monoclinic ordered Sn0.1875Ge0.0625Si0.75 in Cm, neutral tin-on-silicon antisite (Sn_Si) (site 5 of 12), periodic cell with 32 atoms by DFT-r2SCAN -> N(E) within ~0.4 eV of E_F 0.110 states/eV per atom
hexagonal Al3RuSc3Sn2 (10-10) surface in P-62m, slab thickness = 18.0 Å by vdW-DF-cx -> workfunction 3.26 eV
alpha-Co in P6_3/mmc, substitutional iridium (Ir_Co), 1 in every 36 substituted by r2SCAN+rVV10 -> ΔE_sub 0.01 eV
monoclinic AlNaP2Se6 in C2, isolated sheet, 1-layer by HSE06+D3 -> calculated E_g (direct) 3.255 eV
cubic Ag3NaS2 in Fd-3m, nickel incorporated on the silver sublattice (Ni_Ag), 1 in every 12 substituted by DFT (LDA) -> net magnetic moment of the simulation cell (spin only) 1 Bohr magnetons, largest local spin magnetic moment μ_spin 0.682 Bohr magnetons
triclinic Cu2Ni4Pt in P-1 by EAM (force field) -> K_0 185 GPa
tetragonal AuCu2Rh in P4/mmm by DFT-r2SCAN -> volume per atom 13.7 Å³/atom
Ta4MoVC6 in C2/m by DFT-HSE06 -> calculated band gap 0.00 eV
orthorhombic Cd2Se3Zn (010) surface in Imm2, slab thickness = 18.9 Å by DFT-HSE06 -> mean nearest-neighbour (NN) spacing 2.525 Å, vertical distance between the film's topmost and bottommost nuclei 17.11 Å, minimum interatomic distance 2.439 Å
trigonal AuGaSc in P31m by DFT-HSE06 -> N(E) within ~0.4 eV of E_F 0.224 states/eV per atom
hexagonal Ir6MoRh in P-6m2, neutral iridium vacancy (V_Ir) (site 2 of 2), relative to the pure elements, supercell of 24 atoms by optB88-vdW (remark: doubtful: it includes the strain energy of another functional's geometry) -> energy of formation 1.65 eV
HfSiTi, slab model of the (101) surface, thickness: approx. 10 Å, indexing: ordered cell, substitution: Ta for outermost Ti by DFT (LDA) -> N(E) within ~0.2 eV of E_F 0.971 states/eV per atom
Rh3NiGa2 in P-3m1, (11-20) surface, 8.4 Å film by DFT-HSE06 -> magnetic moment per atom 0.32 μ_B/atom
Cu2CdSnTe4 in I-42m, Na substituting for Cu, 1 in 8 by r2SCAN+D3(BJ)+SOC -> ΔE_sub -1.13 eV
In2GaAlS6 in C2/c by r2SCAN+rVV10 -> electron effective mass 0.66 m_e
coesite (O2Si), zinc incorporated on the silicon sublattice (Zn_Si) (site 1 of 2), 1 in every 8 substituted by mBJ -> net magnetic moment of the simulation cell (spin only) 2 Bohr magnetons, largest local spin magnetic moment μ_spin 0.714 Bohr magnetons